Calculations on neutral V_In in TiIn2O5 (Cmcm) (supercell of 48 atoms) with HLE17 (remark: doubtful) yield a total magnetic moment per cell of 1 Bohr magnetons and a maximum atom-resolved spin moment of 0.679 Bohr magnetons.
Calculations on Si_C in Mn4C (Pm-3m) (1 out of 7) with r2SCAN+rVV10 yield a mean density of states in a window of roughly ±0.4 eV centred on E_F of 0.736 states/eV per atom, a near-E_F spin polarization of -39.68 %, a total magnetic moment per cell of 99.58 Bohr magnetons and a maximum atom-resolved spin moment of 4.178 Bohr magnetons.